First-principles data

Task: estimate the r²SCAN result for Cd3SeTe2 (space group Pmm2, No. 25).
Answer: mass density 5.629 g/cm³, average nearest-neighbor distance ⟨dNN⟩ 2.739 Å, cell parameter a 4.543 Å, unit-cell edge length b 13.64 Å, length of lattice vector c 6.394 Å and ⟨dNN⟩ (Cd site, 4-fold coordination) 2.780 Å

Task: estimate the r²SCAN result for Hf4AsN2S (space group P-6m2).
Answer: formation enthalpy -1.53 eV/atom

Task: estimate the PBEsol result for GeSSe (space group Cc, No. 9) (remark: without LO-TO splitting).
Answer: maximum zone-center phonon frequency (no LO-TO splitting) 376 1/cm

Task: estimate the r²SCAN result for Sr3S2Se (space group P-3m1, No. 164).
Answer: calculated Eg 2.72 eV

Q: What does r²SCAN give for AlGa3PAs3 (space group Pmm2, No. 25) (remark: without LO-TO splitting)?
A: The maximum zone-center phonon frequency (no LO-TO splitting) is 418 1/cm.

Q: What does PBEsol give for SrCO3 (space group Ama2)?
A: The effective mass of electrons is 0.81 mₑ.

Q: What does r²SCAN give for Co2RhNi3Mg6 (space group Immm)?
A: The mean atomic volume is 13.7 Å³/atom.

Task: estimate the TM result for Cu3NiY4 (space group P4/mmm, No. 123).
Answer: formation enthalpy -0.19 eV/atom

Task: estimate the GW (G0W0 from r²SCAN) result for Hg4PbSe5 (space group Imm2, No. 44) (at the lattice parameters of PbHg4S5) (remark: doubtful: a control may not isolate what it is meant to, or may not be quite as described).
Answer: calculated minimum direct energy gap 1.227 eV

Q: What does PET-OMAD-S (machine-learned potential) give for NbScAs (space group P4/nmm, No. 129) (remark: without LO-TO splitting)?
A: The maximum zone-center phonon frequency (no LO-TO splitting) is 264 1/cm.

Task: estimate the SCAN+rVV10 result for copper metavanadate (CuV2O6) (space group P-1, No. 2) (uniaxial [001] strain of +0.5%).
Answer: net magnetic moment μ 0.11 μ_B/atom

Q: What does SevenNet-0 (machine-learned potential) give for La3NOSe2 (space group C2/m, No. 12)?
A: The G_VRH is 22.45 GPa, the VRH-averaged elastic modulus E is 56.78 GPa, the Γ-point frequency of the computational cell's topmost phonon branch is 463.8 1/cm, the ν (Hill average) is 0.265, the isotropic aggregate VP is 3.434 km/s and the polycrystalline transverse sound velocity is 1.943 km/s.

Q: What does MN15-L give for Al2PdIr2FeTi2 (space group P-4m2, No. 115) (+2% biaxial strain in (001), no Poisson relaxation) (remark: doubtful)?
A: The net magnetic moment μ is 0.15 μ_B/atom.

Q: What does vdW-DF-cx give for In4NAs3 (space group Pmm2, No. 25)?
A: The formation enthalpy is -0.09 eV/atom.

Q: What does PET-OMat-S (machine-learned potential) give for Ni2ReTi3 (space group P4/mmm, No. 123)?
A: The formation enthalpy is -0.41 eV/atom.

Task: estimate the Stillinger-Weber (force field) result for ZnCd6Se3Te4 (space group R3m, No. 160).
Answer: compression modulus 49 GPa